tetragonal B5PAs2Sb2 (I-4m2) | r2SCAN | ΔE_f: 0.08 eV per atom